Computed values

Task: estimate the PET-OMat-S (machine-learned potential) result for InGaAl2N4 (space group I-42m) (+2.4% biaxial strain in the (001) plane, other dimensions held).
Answer: energy relative to the unstrained cell 15.53 meV/atom and mean in-plane stress, positive in tension 8.130 GPa

Q: What does LDA give for ordered In0.25Al0.75Sb (space group Pmm2) (uniaxial strain ε = +0.8% along [100])?
A: The energy relative to the unstrained cell is 0.433 meV/atom and the uniaxial stress, positive in tension is 0.588 GPa.

Q: What does PBEsol give for As1 Au1 Si1 (space group R3m) (uniaxial strain ε = -1.5% along [11-20])?
A: The energy relative to the unstrained cell is 1.518 meV/atom and the uniaxial stress, positive in tension is -1.482 GPa.

Task: estimate the HSE12s result for L12 MnNi3 (uniaxial strain ε = -1% along [110]) (remark: doubtful).
Answer: energy relative to the unstrained cell -124.1 meV/atom and uniaxial stress, positive in tension -0.348 GPa

Q: What does PBEsol give for Al2 Y1 (space group P6/mmm) ((0001) in-plane biaxial strain of +1%) (remark: doubtful)?
A: The energy relative to the unstrained cell is 2.109 meV/atom.

Task: estimate the HSE06+D3(BJ) result for Hf2 Pt1 Se8 Sn1 (space group P2/m) (uniaxial strain ε = -1.2% along [100]).
Answer: energy relative to the unstrained cell 0.813 meV/atom and uniaxial stress, positive in tension -1.002 GPa

Task: estimate the PBEsol result for Hg3SeTe2 (space group I-4m2) (-2.25% uniaxial strain along [100], other dimensions held).
Answer: energy relative to the unstrained cell 3.553 meV/atom and uniaxial stress, positive in tension -1.593 GPa

Task: estimate the r2SCAN result for Cd2 Hg1 Se3 (space group Cc) ((001) in-plane biaxial strain of +0.75%).
Answer: energy relative to the unstrained cell 0.856 meV/atom and mean in-plane stress, positive in tension 0.623 GPa